Computed values

Q: What does r2SCAN give for the (010) surface of CaCuBi in Pnma (9.2 Å film)?
A: The VBM depth below vacuum is 3.62 eV.

Q: What does HSE06 give for the (010) surface of Sc3BiS6 in P21/m (5.6 Å film)?
A: The VBM depth below vacuum is 6.80 eV.

Q: What does HSE06 give for the NiSiSe(010) surface in #29 (11.4 Å thick)?
A: The VBM depth below vacuum is 5.54 eV.

Q: What does r2SCAN give for the PbTi2O5(100) surface in #59 (3.7 Å thick)?
A: The VBM depth below vacuum is 6.43 eV.

Task: estimate the vdW-DF3-opt2 result for the Cs3ClBr2(10-10) surface in #164 (8.7 Å thick).
Answer: VBM depth below vacuum 5.06 eV

Q: What does r2SCAN give for the CaNb2O6(010) surface in #12 (7.6 Å thick)?
A: The VBM depth below vacuum is 6.87 eV.

Q: What does HISS give for an isolated sheet of Hf5S7Se3 in #8 (1 layer thick)?
A: The VBM depth below vacuum is 6.93 eV.

Q: What does PBEsol give for a (001) film of RbNaCdO2 (about 7 Å thick (on the ordered crystal's own axes))?
A: The VBM depth below vacuum is 3.74 eV.

Q: What does LDA give for the (110) surface of CuBO2 in I-42d (15.2 Å film)?
A: The VBM depth below vacuum is 5.01 eV.

Task: estimate the HISS result for the (100) surface of Cu2MnSiS4 in I-42m (7.9 Å film).
Answer: VBM depth below vacuum 7.00 eV

Task: estimate the TASK result for a neutral O vacancy (2-fold site) in a sheet of HfMo2O8 (33-atom cell).
Answer: VBM depth below vacuum 6.64 eV

Task: estimate the PBEsol result for the CeCrS3(010) surface in #62 (3.7 Å thick).
Answer: VBM depth below vacuum 4.95 eV

Task: estimate the HSE06 result for an isolated sheet of PtSnMoS6 in #149 (2L) (remark: doubtful: the cells may differ in a second way, such as a distortion that only some of them made, so their differences needn't come from the stated change).
Answer: VBM depth below vacuum 5.88 eV

Q: What does PBEsol give for the Cd5SSe4(100) surface in #82 (9.5 Å thick)?
A: The VBM depth below vacuum is 5.56 eV.

Q: What does LDA give for the (110) surface of Cs2TlMnCl6 in Fm-3m (7.5 Å film)?
A: The VBM depth below vacuum is 5.56 eV.

Task: estimate the LDA result for the Mg2Cd2S3Te(11-20) surface in #156 (6.3 Å thick).
Answer: VBM depth below vacuum 5.75 eV

Task: estimate the rVV10 result for a sheet of TlGeF2Br in P21/m (2 layers).
Answer: VBM depth below vacuum 5.86 eV

Q: What does r²SCAN+D3(BJ) give for an isolated sheet of CaHI in #129 (3L)?
A: The VBM depth below vacuum is 6.61 eV.

Q: What does HSE06+D3 give for an isolated sheet of MgPSe3 in #148 (1 layer thick)?
A: The VBM depth below vacuum is 6.58 eV.

Task: estimate the PBEsol+D3(BJ) result for a sheet of SnTeS4 in Pmn21 (1 layer).
Answer: VBM depth below vacuum 5.98 eV

Q: What does HSE06 give for the RbAuBr4(001) surface in #14 (17.5 Å thick)?
A: The VBM depth below vacuum is 7.49 eV.

Task: estimate the r2SCAN result for the (110) surface of FeAlO4 in I41md (8.7 Å film) (remark: not the ground state).
Answer: VBM depth below vacuum 7.93 eV

Q: What does MS1 give for the KBiS2(10-10) surface in #164 (7.0 Å thick)?
A: The VBM depth below vacuum is 5.33 eV.

Task: estimate the rev-vdW-DF2 result for an isolated sheet of 1T-SnS2 (5L).
Answer: VBM depth below vacuum 6.76 eV
Experiment gives SnS2 (P-3m1) an ionisation energy of 6.54 eV.

Task: estimate the HISS result for the (11-20) surface of Sn2Ge3Se2Te3 in R3m (8.3 Å film).
Answer: VBM depth below vacuum 5.15 eV

Q: What does HSE06+D3(BJ) give for an isolated sheet of GaSF in #156 (1 layer thick) (remark: doubtful)?
A: The VBM depth below vacuum is 7.77 eV.

Q: What does SG4 give for the LaZnPS(11-20) surface in #166 (10.8 Å thick)?
A: The VBM depth below vacuum is 4.14 eV.

Q: What does HSE06 give for the KZrF5(001) surface in #71 (13.7 Å thick)?
A: The VBM depth below vacuum is 10.91 eV.

Q: What does HSE06 give for the (11-20) surface of ZnMoN2 in P63/mmc (4.3 Å film)?
A: The VBM depth below vacuum is 4.60 eV.

Q: What does rVV10 give for an isolated sheet of KSnFI2 in #11 (2L)?
A: The VBM depth below vacuum is 5.67 eV.

Q: What does HSE06 give for the (100) surface of GaAlAsSb in Pmm2 (14.6 Å film)?
A: The VBM depth below vacuum is 5.07 eV.

Task: estimate the PBEsol result for the Ag2O3(110) surface in #43 (16.2 Å thick).
Answer: VBM depth below vacuum 6.24 eV